Q: What does transition-state theory on ωB97M-V//r2SCAN+rVV10 give for (1-ethyl-1,4-cyclohexadiene)(ethylbenzene)ruthenium adsorbed on a-SiO$_{2}$ slab with 4.1 surface OH per nm² (1.45 nm² cell, gas at 10 Pa) (remark: not checked against measurements; one patch of a glass that a learned potential made; the reference surface relaxed to a lower form; the slab has a lower form)?
A: The log10 of the equilibrium fractional coverage by the intact molecule at 250 °C, ignoring reactions is -2.8.